O5 Pb1 W1 in I4mm, tetragonal
functional: HSE06@PBE
calculated bandgap energy: 2.27 eV